Simulation summary

When a neutral Al-on-Mo antisite defect (next to 9 Al and 3 Ni) in Mo-Ni-Al compound Mo2NiAl9 (P1, No. 1) (36-atom cell, from the pure elements) is calculated with optB88-vdW (remark: doubtful: it includes the strain energy of another functional's geometry), the defect formation energy is -0.20 eV.
We ran SOGGA11 on a neutral In vacancy in Sc-Ni-In compound Sc2NiIn (P4/mmm, No. 123) (32-atom cell, from the pure elements) (remark: doubtful: it includes the strain energy of another functional's geometry) and found that its defect formation energy is 1.33 eV.
When a neutral Mo-on-Se antisite defect (next to 3 Mo) in Mo3WS4Se4 (Pmm2, No. 25) (24-atom cell, from the pure elements) is calculated with DFT-r2SCAN (remark: doubtful: it includes the strain energy of another functional's geometry), the defect formation energy is 4.71 eV.
When a neutral Mg vacancy (next to 2 Al, 6 Ga and 4 Mg) in Mg-Ga-Al compound Mg6Ga5Al (Immm, No. 71) (36-atom cell, from the pure elements) is calculated with rMS-RPBEl (remark: doubtful: it includes the strain energy of another functional's geometry), the defect formation energy is 0.62 eV.
When a neutral Ga vacancy (site 3 of 3) in Ga3In2P3As2 (R3m, No. 160) (40-atom cell, from the pure elements) is calculated with DFT-HSE06 (remark: doubtful: it includes the strain energy of another functional's geometry), the defect formation energy is 5.13 eV.
When a neutral Co vacancy (next to 4 B, 4 Co, 4 Fe and 3 Ni) in iron cobalt nickel boride Fe4Co3NiB4 (Amm2, No. 38) (36-atom cell, from the pure elements) is calculated with SevenNet-l3i5 (machine-learned potential), the defect formation energy is 1.72 eV.
We ran DFT-PBEsol on a neutral I interstitial in PbScIO6 (P312, No. 149) (27-atom cell, from the pure elements) (remark: doubtful: two programs disagree under PBEsol) and found that its defect formation energy is 2.86 eV.
When a neutral Sb vacancy in cesium titanium antimonide Cs2TiSb2 (Ibam, No. 72) (30-atom cell, from the pure elements) is calculated with DFT-HSE06 (remark: doubtful: it includes the strain energy of another functional's geometry), the defect formation energy is 2.28 eV.